First-principles data

As vacancy near the interface of pseudomorphic In0.5Al0.5As on In0.5Ga0.5As(001), 0.7 Å into the In0.5Ga0.5As from interface 1, at a site bonded to 1 Al + 1 Ga + 2 In
functional: hybrid DFT (HSE06)
remark: one site in one model; one charge is only metastable; this method missed its lab check
+1/-1 CTL relative to the In0.5Al0.5As VBM: 0.96 eV
thermodynamic transition level (+1/-1), energy below the conduction band edge of In0.5Al0.5As: 0.37 eV
0/-1 CTL relative to the In0.5Ga0.5As VBM: 0.71 eV
thermodynamic transition level (0/-1), energy below the conduction band edge of In0.5Ga0.5As: -0.19 eV
0/-1 CTL relative to the In0.5Al0.5As VBM: 0.93 eV
thermodynamic transition level (0/-1), energy below the conduction band edge of In0.5Al0.5As: 0.41 eV